Q: What does PET-MAD, harmonic, on a structure that the potential relaxed and DFT didn't give for TiInC (Pmmn)?
A: The lowest zone-center optical phonon frequency (MLIP, imaginary shown as negative) is 2 cm^-1, the maximum phonon frequency at Γ from a machine-learned interatomic potential (no NAC) is 647 cm^-1, the phonon ω_min over cell-doubling q (ML potential, < 0 if imaginary) is 1 cm^-1 and the maximum phonon frequency (machine-learning potential) is 703 cm^-1.